Calculated properties

Formula; System; Functional; Remark; Result
amorphous HfO2 with 6.7 × 10¹⁴ F atoms/cm²; reaction Hf(NMe2)4 → Hf(NMe2)3* + NMe2* (Hf(NMe2)4 = tetrakis(dimethylamido)hafnium), surface cell area 1.19 nm²; HSE06-D3(BJ)//r²SCAN+rVV10; "r2SCAN+rVV10 missed its lab check on barriers; a lower path may exist; one patch of a glass that a learned potential made; the saddle may be that of another motion; the slab has a lower form"; "activation barrier (from the adsorbed state) 1.32 eV; transition-state energy (relative to the separated reactants) -1.61 eV"
bare (111) face of copper; Si(NCO)4 adsorbed, surface cell area 0.88 nm²; transition-state theory on rev-vdW-DF2//r²SCAN+rVV10; this method missed its lab check on desorption; log10 of the rate constant of molecular desorption in s⁻¹ (150 °C) 12.2
bare (0001) face of ruthenium; "reaction Hf(NMe2)4 → C8H23HfN4* + H* (by C-H scission; Hf(NMe2)4 = tetrakis(dimethylamido)hafnium) at a full inhibitor layer of butylsilane (bound by SiH3(nBu) → SiC4H10* + H2; 6.3 per nm²), 1.57 nm² periodic slab, gas held at 10 Pa"; transition-state theory on rev-vdW-DF2//r²SCAN+rVV10; "not checked against measurements; a surface atom is drawn up, over an unknown barrier; from a constrained structure, not a true saddle; the inhibitors move aside, over an unknown barrier; the reference layer relaxed to a lower form; with estimated vibrations"; log10 of the rate constant of the reaction from the adsorbed state in s⁻¹ (250 °C) -61.6
α-cristobalite SiO2(101) with 4.9 Si-H per nm²; RuO4 adsorbed, 1.63 nm² cell; transition-state theory on r²SCAN+rVV10; "not checked against measurements; a lower, reacted state exists"; "Arrhenius activation energy of molecular desorption (250 °C) 0.22 eV; log10 of the prefactor of molecular desorption in s⁻¹ (250 °C) 15.0; log10 of the rate constant of molecular desorption in s⁻¹ (150 °C) 12.3; log10 of the rate constant of molecular desorption in s⁻¹ (250 °C) 12.8"
bare (110) face of tungsten; "reaction [C5H7O2]* + Hf(MeCp)2Me2 → Me* + [C5H7O2]Hf(MeCp)2Me* (Hf(MeCp)2Me2 = dimethylbis(methylcyclopentadienyl)hafnium) at a full inhibitor layer of acetylacetone (enol) (bound by Hacac → C5H7O2* + ½ H2; 2.7 per nm²), surface cell area 1.48 nm²"; rev-vdW-DF2//r²SCAN+rVV10; "not checked against measurements; a higher saddle may lie on the way; an unconfirmed saddle"; "transition-state energy (relative to the separated reactants) 2.07 eV; activation barrier (from the adsorbed state) 2.65 eV"
clean TiN(100); "reaction C4H7O* + H2O → butanal + OH* at a full inhibitor layer of butanal (bound by butanal → C4H7O* + ½ H2; 5.6 per nm²), 1.78 nm² periodic slab, gas held at 10 Pa"; transition-state theory on optB88-vdW//r²SCAN+rVV10; "r2SCAN+rVV10 missed its lab check on layers' densities and losses; other bonds change too"; "log10 of the reverse rate constant in s⁻¹ (250 °C) 7.5; Arrhenius activation energy of desorption of the gaseous product (250 °C) 1.13 eV; log10 of the rate constant of desorption of the gaseous product in s⁻¹ (250 °C) 9.2"
clean (001) surface of C54-TiSi2; "MoO2Cl2 adsorbed on a full inhibitor layer of bis(dimethylamino)dimethylsilane (bound by SiMe2(NMe2)2 → SiC4H12N* + C2H6N*; 1.3 per nm²), less one molecule per cell,, 1.57 nm² periodic slab, gas held at 10 Pa"; transition-state theory on r²SCAN+rVV10; "not checked against measurements; the slab has a lower form; with estimated vibrations"; log10 of the equilibrium fractional coverage by the intact molecule, ignoring reactions (400 °C) 0.0